{"formula": "In2B4N3P3", "sg": "#21", "xc": "PET-OMAD-S (machine-learned potential)", "formation enthalpy [eV atom⁻¹]": -0.12}
{"formula": "YScB4", "sg": "#71", "xc": "SevenNet-0 (machine-learned potential)", "formation enthalpy [eV atom⁻¹]": -0.72}
{"formula": "Ta3NbW2Cu2", "sg": "#25", "xc": "DFT (r2SCAN)", "formation enthalpy [eV atom⁻¹]": 0.04}
{"formula": "CaLaAuNi", "sg": "#38", "xc": "optB88-vdW", "remark": "doubtful: it includes the strain energy of another functional's geometry", "formation enthalpy [eV atom⁻¹]": -0.46}
{"formula": "MgAuZn2", "sg": "#123", "xc": "hybrid DFT (HSE06)", "formation enthalpy [eV atom⁻¹]": -0.25}
{"formula": "B7As2Sb5", "sg": "#160", "xc": "WC", "remark": "doubtful: it includes the strain energy of another functional's geometry", "formation enthalpy [eV atom⁻¹]": 0.31}
{"formula": "VTi3", "sg": "Fm-3m", "xc": "vdW-DF2", "remark": "doubtful", "formation enthalpy [eV atom⁻¹]": 0.10}
{"formula": "CaBiO2I", "sg": "#63", "xc": "DFT (LDA)", "remark": "doubtful: it includes the strain energy of another functional's geometry", "formation enthalpy [eV atom⁻¹]": -2.15}
{"formula": "Sr4CuAu", "sg": "P4/mmm", "xc": "hybrid DFT (HSE06)", "remark": "doubtful: it includes the strain energy of another functional's geometry", "formation enthalpy [eV atom⁻¹]": -0.17}
{"formula": "Y2CuGa", "sg": "#225", "xc": "DFT (r2SCAN)", "formation enthalpy [eV atom⁻¹]": -0.48}
{"formula": "CaPd5Si", "sg": "#123", "xc": "hybrid DFT (HSE06)", "remark": "doubtful: it includes the strain energy of another functional's geometry", "formation enthalpy [eV atom⁻¹]": -0.78}
{"formula": "HgSnAs2", "sg": "#122", "xc": "revTPSS", "remark": "doubtful: it includes the strain energy of another functional's geometry", "formation enthalpy [eV atom⁻¹]": 0.03}
{"formula": "ordered Nb0.5Ta0.5W2", "sg": "#65", "xc": "DFT (PBEsol)", "formation enthalpy [eV atom⁻¹]": -0.09}
{"formula": "ordered Cd0.5Zn0.5Rh", "sg": "#225", "xc": "PET-OMAD-S (machine-learned potential)", "formation enthalpy [eV atom⁻¹]": -0.16}
{"formula": "LaCoZnGa2", "sg": "I-4m2", "xc": "hybrid DFT (HSE06)", "formation enthalpy [eV atom⁻¹]": -0.56}
{"formula": "Ga2AlBP4", "sg": "P-42m", "xc": "DFT (LDA)", "formation enthalpy [eV atom⁻¹]": -0.33}
{"formula": "La4TeSe3S2", "sg": "#6", "xc": "DFT (LDA)", "remark": "doubtful: it includes the strain energy of another functional's geometry", "formation enthalpy [eV atom⁻¹]": -1.81}
{"formula": "Pt3Sn4", "sg": "C2/m", "xc": "DFT (PBEsol)", "formation enthalpy [eV atom⁻¹]": -0.51}
{"formula": "Sr3Au2Mg2P4", "sg": "#164", "xc": "r²SCAN+SOC", "formation enthalpy [eV atom⁻¹]": -1.10}
{"formula": "RbKAu2C4", "sg": "P-4m2", "xc": "optB88-vdW", "formation enthalpy [eV atom⁻¹]": 0.09}
{"formula": "V5NbC2N4", "sg": "#38", "xc": "r²SCAN+SOC", "remark": "doubtful: it includes the strain energy of another functional's geometry", "formation enthalpy [eV atom⁻¹]": -0.83}
{"formula": "Hg3STe2", "sg": "#44", "xc": "rev-vdW-DF2", "formation enthalpy [eV atom⁻¹]": -0.18}
{"formula": "TaCo2B2", "sg": "#139", "xc": "AM05", "formation enthalpy [eV atom⁻¹]": -0.64}
{"formula": "Ba2ScHfO6", "sg": "#225", "xc": "hybrid DFT (HSE06)", "remark": "doubtful: it includes the strain energy of another functional's geometry", "formation enthalpy [eV atom⁻¹]": -3.10}
{"formula": "Heusler FeCo2Sn", "sg": "Fm-3m", "xc": "DFT (r2SCAN)", "formation enthalpy [eV atom⁻¹]": -0.07}
{"formula": "Sc2AlN", "sg": "#194", "xc": "DFT (r2SCAN)", "formation enthalpy [eV atom⁻¹]": -1.26}
{"formula": "Cu2ZnCl4", "sg": "I-42m", "xc": "SCAN+rVV10", "formation enthalpy [eV atom⁻¹]": -0.91}
{"formula": "ZnSnO3", "sg": "#38", "xc": "hybrid DFT (HSE06)", "formation enthalpy [eV atom⁻¹]": -1.39}
{"formula": "CaPbSO6", "sg": "#149", "xc": "hybrid DFT (HSE06)", "formation enthalpy [eV atom⁻¹]": -1.28}
{"formula": "Mg4SSeTe2", "sg": "#160", "xc": "DFT (PBEsol)", "formation enthalpy [eV atom⁻¹]": -1.03}
{"formula": "GaAl2BP4", "sg": "#160", "xc": "DFT (r2SCAN)", "formation enthalpy [eV atom⁻¹]": -0.43}
{"formula": "SrCaSn4Se6", "sg": "#12", "xc": "PET-OMAD-S (machine-learned potential)", "formation enthalpy [eV atom⁻¹]": -0.97}